At the DFT (PBEsol) level, V_Sn[0] in ordered SnGe1.5Si0.5N4 (Imm2) (28 atoms/cell) (remark: doubtful: the result may have an error that comes from the set-up or the analysis) shows a largest on-site spin moment of 0.215 μ_B. At the TASK level, a (001) slab of Gd2Te3 (gadolinium(III) telluride) (Pnma) (film 11.6 angstroms in thickness) shows a largest on-site spin moment of 6.813 μ_B. According to PBEsol+SOC, a (110) slab of M-type gadolinium tantalate (film 4.8 angstroms in thickness) has a largest on-site spin moment of 6.727 μ_B and a maximum absolute m_orb over all atomic sites of 0.018 μ_B. According to TASK, a nanosheet of NiCO5 (P1) (1-layer slab) (remark: doubtful: the run may have ended in a false, metastable or unconverged electronic or spin state) has a largest on-site spin moment of 1.423 μ_B.